Simulation summary

Crystal & Space group & Case & Theory & Remark & Result \\
\hline
an isolated pair of neutral K and Ca atoms & - & lowest electronic state found & scalar-relativistic r²SCAN & - & energy of the next electron configuration found above the lowest (0.9 Å apart) 0.79 eV; energy of the next electron configuration found above the lowest (1 Å apart) 0.08 eV; energy of the next electron configuration found above the lowest (1.1 Å apart) 0.17 eV; energy of the next electron configuration found above the lowest (1.2 Å apart) 0.04 eV; energy of the next electron configuration found above the lowest (1.3 Å apart) 0.14 eV; energy of the next electron configuration found above the lowest (1.4 Å apart) 0.21 eV \\
underdense amorphous InGaZnO$_{4}$ of density 4.75 g/cm³ & - & O atom (bonded to 1 In and 2 Ga; 3.03 Å from the defect) at an O vacancy holding one H (charge -1; as H on metal; the missing O was bonded to 1 In and 2 Ga; nearest metals Ga at 1.6 Å, Ga at 1.8 Å, In at 2.3 Å, Zn at 3.2 Å and Zn at 3.2 Å) & r2SCAN meta-GGA & such values missed their lab check; a learned potential made the glass; metals trap two of the electrons, and in HSE06 such forms are almost never as stable as charge +1 & quadrupole coupling C_Q of ¹⁷O 3.64 MHz; field-gradient asymmetry η 0.17 \\
SrTiO$_{3}$ (perovskite, 4 f.u. cell, 1 Hf in place of Ti) & - & (111) film, -2% epitaxial strain, P1 phase, pseudocubic setting a ≤ b ≤ c & PBEsol on r²SCAN+rVV10 geometries & this method missed its lab check; for one orientation of the dopants & optical permittivity along a 5.70; optical permittivity along b 5.71; optical permittivity along c 5.62 \\
reaction Ru(EtCp)(dmpd)* → Ru(CH3C(CH)CHC(CH2)CH3)(EtCp)* + H* on Ru(10-15) & - & dmpd: 2,4-dimethylpentadienyl & r²SCAN+rVV10//rev-vdW-DF2 & this method puts whole depositions too far uphill & reaction energy (each species adsorbed separately) -1.56 eV \\
2×1-reconstructed Si(100) slab with both atoms of every dimer singly H-terminated & - & C atom (in C5H13O2Si; bonded to 2 H, C and Si) of the adsorbed product of the step Si-H* + Si(nPr)(OMe)3 → Si-Si(nPr)(OMe)2* + MeOH, 0.85 nm⁻² coverage & PBEsol ΔSCF on r²SCAN+rVV10 geometries & its lab check passed, but had no case like this; the product may have lower forms & core-level C 1s binding energy (from the vacuum level of the adsorbate-free surface, calibrated to one measured line) 288.91 eV \\
freestanding polar orthorhombic (Pmn2_1) HfO$_{2}$ (110) slab with 2 cation layers & - & orientation given in the axes of a 3.4 × 5.1 × 3.8 Å cell, both faces clean & HSE06 on r²SCAN+rVV10 geometries & not checked against measurements & surface energy (mean of both faces) 1.26 J/m²; energy relative to the bulk monoclinic (P21/c) phase 1055.3 meV per cation; energy of the crystal that it was cut from relative to the bulk monoclinic (P21/c) phase 135.6 meV per cation; magnitude of the difference between its faces' vacuum levels 0.00 eV \\
a-In–Ga–Zn–O with cation ratio In:Ga:Zn = 2:1:1 & - & In atom (bonded to 6 O; 3.46 Å from the defect) at interstitial H (charge -1; as a hydroxyl; nearest metals Zn at 2.4 Å, Ga at 2.9 Å, In at 2.9 Å, In at 2.9 Å and In at 3.0 Å) & r2SCAN meta-GGA & such values missed their lab check, which had only other elements; a learned potential made the glass; it may ionize in a larger cell; metals trap two of the electrons, and in HSE06 such forms are almost never as stable as charge +1 & quadrupole coupling C_Q of ¹¹⁵In 110 MHz; field-gradient asymmetry η 0.30 \\
quartz (SiO$_{2}$) & P3$_{2}$21, no. 154 & F-for-O substitution ($\mathrm{F_{O}}$), defect charge +1, C1 point symmetry & HSE06 at r²SCAN's lattice & - & mean distance from F to 2 Si neighbours (for the defect's F) 1.749 Å \\
a regular In-O bond near the interface of amorphous Al2O3 on bixbyite In2O3(001) & - & 0.6 Å into the bixbyite In2O3 from interface 2, total charge 0, reaction: In-O + H2 → In-H + H-O & r²SCAN+rVV10 & one path at one site in one model; not checked against measurements & energy of the initial state relative to the neutral site alone and H2 in the gas 0.43 eV; energy of the transition state relative to the neutral site alone and H2 in the gas 1.80 eV \\
bare (001) face of TiSi$_{2}$ in the C54 structure (Strukturbericht notation) & - & reaction [C4H10O3P]H* + Hf(NMe2)4 → [C4H10O3P]Hf(NMe2)3* + HNMe2 (Hf(NMe2)4 = tetrakis(dimethylamido)hafnium) at a full inhibitor layer of butylphosphonic acid (bound by BuPO3H2 → PC4H10O3* + H*; 3.8 per nm²), in-plane cell area 1.57 nm², pressure of the gas 10 Pa & transition-state theory on optB88-vdW//r²SCAN+rVV10 & not checked against measurements; from a constrained structure, not a true saddle; other bonds change too; the slab has a lower form; the top may be a constrained point on the way into the layer; with estimated vibrations & Arrhenius activation energy of the reaction from the adsorbed state (250 °C) 0.28 eV; log10 of the rate constant of the reaction from the adsorbed state in s⁻¹ (250 °C) 5.8; log10 of the reverse rate constant in s⁻¹ (250 °C) 6.4; log10 of the reaction probability per collision (250 °C) -3.4 \\
dissociation of adsorbed Al(CH$_{3}$)$_{2}$BrCl into adsorbed Al(CH$_{3}$)$_{2}$Br and an adsorbed Cl atom on Al-terminated γ-TiAl(110) & - & - & rev-vdW-DF2 & this method missed its lab check; no saddle, as the path falls straight to the products & energy of the proposed path's top above the adsorbed reactant 0.53 eV \\
aqueous cleavage of the Si-O bond of SiF-O at a corner of the cage Si4O6, whose other corners bear H (a cluster model of SiO2) by acid hydrolysis with H3O⁺ & - & with 3 extra explicit water molecules and 1 M etchant, via an associative route & ωB97M-V/C-PCM//B3LYP-D4 & this method missed its lab check; probably too high, as the hydronium must stay beside the bond & Gibbs energy of the third intermediate relative to the separated reactants (adduct, 25 °C) 56.8 kJ/mol; Gibbs energy of the fourth transition state relative to the separated reactants (Si-O breaks, 25 °C) 60.3 kJ/mol; Gibbs energy of the product complex relative to the separated reactants (25 °C) -23.8 kJ/mol \\
gaseous Ru(chd)(CO)3 & - & name: tricarbonyl(1,3-cyclohexadiene)ruthenium & r²SCAN-D4//ωB97X-D3(BJ) & not checked against measurements & vertical ionization energy 8.12 eV; adiabatic ionization energy 7.50 eV; adiabatic electron affinity (the anion is rearranged) 0.70 eV; anion vertical detachment energy (the anion is rearranged) 2.23 eV \\
AlN (wurtzite), In content 16.7% of all cation sites, adjacent basal planes filled in turn by In & - & variable-cell relaxation to zero stress, Al$_{40}$In$_{8}$N$_{48}$ supercell & r2SCAN meta-GGA & not checked against measurements & lattice constant a 3.174 Å; lattice constant c 5.137 Å \\
gas-phase reaction BBr3(thf) → BBr3 + THF & - & thf: tetrahydrofuran & a collision-limit estimate on PBE0-D3(BJ) & not checked against measurements & log10 of an upper bound on the high-pressure rate constant in s⁻¹ (200 °C) 10.5; log10 of an upper bound on the high-pressure rate constant in s⁻¹ (300 °C) 12.0; log10 of an upper bound on the high-pressure rate constant in s⁻¹ (400 °C) 12.9 \\
Cd_B defect in a freestanding h-BN monolayer & - & - & HSE06 hybrid DFT & such sites, shapes and spins missed their lab check & net spin moment (charge +1) 2 μB; distance from the Cd atom to its nearest neighbour, N (charge +1) 2.12 Å; Bader charge of the Cd atom (charge +1) 1.21 e; net spin moment (charge 0) 1 μB; distance from the Cd atom to its nearest neighbour, N (charge 0) 2.06 Å; Bader charge of the Cd atom (charge 0) 1.15 e \\
a-Al$_{2}$O$_{3}$ with a surface OH coverage of 7.2 per nm² & - & reaction [C5H7O2]* + Ru(tmm)(CO)3 → [C5H7O2]Ru(tmm)(CO)2* + CO (Ru(tmm)(CO)3 = tricarbonyl(trimethylenemethane)ruthenium) at a full inhibitor layer of acetylacetone (enol) (bound by Hacac + OH* → C5H7O2* + H2O; 3.6 per nm²), less one molecule per cell,, 1.11 nm² of surface per supercell & r²SCAN+rVV10 & an unconfirmed saddle; one patch of a glass that a learned potential made; the slab has a lower form & Bader charge of the reacting O atom at the transition state -1.20 e; Bader charge of the reacting Ru atom at the transition state 0.90 e; Bader charge of the reacting C atom at the transition state 1.17 e \\
otherwise H-covered 4H-SiC(000-1) & - & reaction SiH2(g) + CH3* → CH2(SiH3)* (insertion in a surface bond) at a surface C atom, a neighbouring C bears H, 0.98 nm² cell & r²SCAN+rVV10 & - & zero-point correction to the activation barrier (from the adsorbed state) -0.06 eV \\
sixth intermediate in the aqueous cleavage of the Si-N bond of Si(NH2)3-NHSi(CH3)3 (a cluster model of SiCN) by H3PO4 & - & 3 further explicit waters, etchant at 1 mol/L, associative path; at this point: adduct & B3LYP-D4/C-PCM & - & Si-N distance (bond to the leaving group) 1.770 Å \\
Nb & - & vacancy-assisted diffusion of substitutional Mo on Nb sites, path: the lowest for long-range travel & r2SCAN meta-GGA & a rival form or path lies close; an unconfirmed saddle; the same calculation in PBEsol missed its lab check & migration volume (positive if pressure raises the barrier) -0.2 Å³; slope of the migration barrier with tensile biaxial strain in the (110) plane (minimum over orientations) -63 meV/%; slope of the migration barrier with tensile biaxial strain in the (110) plane (maximum over orientations) 65 meV/%; slope of the migration barrier with tensile strain under uniaxial stress along [100] 1 meV/% \\
gas-phase dissociative electron attachment e⁻ + Ir(OMe) → Ir + OCH3⁻ & - & - & B2GP-PLYP-D3(BJ)//ωB97X-D3(BJ) & not checked against measurements & thermochemical threshold energy at 0 K 1.36 eV \\